First-principles data

| crystal | symmetry | system | method | energy relative to the Pmc21 ordering [meV atom⁻¹] |
|---|---|---|---|---|
| ZnMgSe2 | Cm | Pm order | HSE06 hybrid DFT | 4.066 |